Calculations on Y4O (Pm-3m) with r2SCAN meta-GGA yield a permittivity at 633 nm (ε1) of -0.66 and a permittivity at 633 nm (ε2) of 14.
Calculations on Au2HfIn (Fm-3m) with r2SCAN meta-GGA yield a permittivity at 633 nm (ε1) of -8.8 and a permittivity at 633 nm (ε2) of 25.
With r2SCAN meta-GGA, we obtain for hexagonal SnAgCa (P-6m2) a permittivity at 633 nm (ε1) of 8.4 and a permittivity at 633 nm (ε2) of 21.
With r²SCAN+rVV10, we obtain for monoclinic PtNiS4 (C2/m) a permittivity at 633 nm (ε1) of 7.9 and a permittivity at 633 nm (ε2) of 20.
Calculations on tetragonal Zn2Mn6CN (P4/mmm) with r2SCAN meta-GGA yield a permittivity at 633 nm (ε1) of 7.1 and a permittivity at 633 nm (ε2) of 17.
With r²SCAN+rVV10, we obtain for tetragonal Ag2Cs2Cl5 (P4/mmm) a permittivity at 633 nm (ε1) of 1.5 and a permittivity at 633 nm (ε2) of 1.0.
Calculations on rhombohedral Ir2NiGe3 (R-3c) with r2SCAN meta-GGA yield a permittivity at 633 nm (ε1) of -8.7 and a permittivity at 633 nm (ε2) of 17.
Calculations on monoclinic La4GeAs2Te (P2/m) with r²SCAN+rVV10 yield a permittivity at 633 nm (ε1) of 6.3 and a permittivity at 633 nm (ε2) of 7.8.
With r2SCAN meta-GGA, we obtain for Ta4AuGaC2 (P-6m2) a permittivity at 633 nm (ε1) of -0.28 and a permittivity at 633 nm (ε2) of 22.
Calculations on tetragonal GaPt2SrSi (P4/nmm) with r2SCAN meta-GGA yield a permittivity at 633 nm (ε1) of -9.3 and a permittivity at 633 nm (ε2) of 11.
With r2SCAN meta-GGA, we obtain for tetragonal Sn2Ni2Th (P4/nmm) a permittivity at 633 nm (ε1) of -0.15 and a permittivity at 633 nm (ε2) of 16.
Calculations on CuIn4SnS8 (R3m) with r2SCAN meta-GGA yield a permittivity at 633 nm (ε1) of 7.4 and a permittivity at 633 nm (ε2) of 2.2.
With r²SCAN+rVV10, we obtain for monoclinic La5AsS5 (C2/m) a permittivity at 633 nm (ε1) of 4.1 and a permittivity at 633 nm (ε2) of 0.79.
Calculations on orthorhombic Rh2Se (Cmcm) with r²SCAN+rVV10 yield a permittivity at 633 nm (ε1) of 1.1 and a permittivity at 633 nm (ε2) of 24.
Calculations on tetragonal GaTi2Sb3 (P-4m2) with r2SCAN meta-GGA yield a permittivity at 633 nm (ε1) of 17 and a permittivity at 633 nm (ε2) of 24.
With r2SCAN meta-GGA, we obtain for Sc2PtS (Cmcm) a permittivity at 633 nm (ε1) of 5.1 and a permittivity at 633 nm (ε2) of 8.6.
Calculations on cubic PdMgTe (F-43m) with r2SCAN meta-GGA yield a permittivity at 633 nm (ε1) of 11 and a permittivity at 633 nm (ε2) of 6.1.
Calculations on hexagonal ScSe (P-6m2) with r2SCAN meta-GGA yield a permittivity at 633 nm (ε1) of 6.2 and a permittivity at 633 nm (ε2) of 8.2.
With r2SCAN meta-GGA, we obtain for cubic Rh6Mn2B (Fm-3m) a permittivity at 633 nm (ε1) of -11 and a permittivity at 633 nm (ε2) of 19.
With r2SCAN meta-GGA, we obtain for orthorhombic Ag10YCa (Pmmm) a permittivity at 633 nm (ε1) of -14 and a permittivity at 633 nm (ε2) of 6.8.
With r2SCAN meta-GGA, we obtain for tetragonal PtRh4Co (P4/mmm) a permittivity at 633 nm (ε1) of -27 and a permittivity at 633 nm (ε2) of 31.
With r2SCAN meta-GGA, we obtain for orthorhombic Au10Cu2La (Fmmm) a permittivity at 633 nm (ε1) of -9.8 and a permittivity at 633 nm (ε2) of 14.
With r2SCAN meta-GGA, we obtain for tetragonal RhMoNbTa (P4mm) a permittivity at 633 nm (ε1) of 5.5 and a permittivity at 633 nm (ε2) of 42.
With r2SCAN meta-GGA, we obtain for monoclinic Pd8GeAs2 (C2/m) a permittivity at 633 nm (ε1) of -3.6 and a permittivity at 633 nm (ε2) of 19.
Calculations on orthorhombic ordered Ba0.5Sr0.5Ir (Amm2) with r2SCAN meta-GGA yield a permittivity at 633 nm (ε1) of 8.5 and a permittivity at 633 nm (ε2) of 13.
With r2SCAN meta-GGA, we obtain for AgRh5S8 (F-43m) a permittivity at 633 nm (ε1) of 10 and a permittivity at 633 nm (ε2) of 13.
Calculations on Pd6Cu2Zn (Fmmm) with r2SCAN meta-GGA yield a permittivity at 633 nm (ε1) of -10 and a permittivity at 633 nm (ε2) of 16.
With r2SCAN meta-GGA, we obtain for trigonal Ga6IrSr2 (P-3m1) a permittivity at 633 nm (ε1) of -11 and a permittivity at 633 nm (ε2) of 20.
With r2SCAN meta-GGA, we obtain for SrHfCu4Al2 (P-6m2) a permittivity at 633 nm (ε1) of 0.08 and a permittivity at 633 nm (ε2) of 15.
Calculations on orthorhombic SnPt2Y2 (Cmmm) with r2SCAN meta-GGA yield a permittivity at 633 nm (ε1) of 5.6 and a permittivity at 633 nm (ε2) of 16.
Calculations on hexagonal Bi2InCa2 (P63/mmc) with r²SCAN+rVV10 yield a permittivity at 633 nm (ε1) of -1.9 and a permittivity at 633 nm (ε2) of 17.
With r2SCAN meta-GGA, we obtain for tetragonal Ir4FeV5 (P4/mmm) a permittivity at 633 nm (ε1) of 6.7 and a permittivity at 633 nm (ε2) of 31.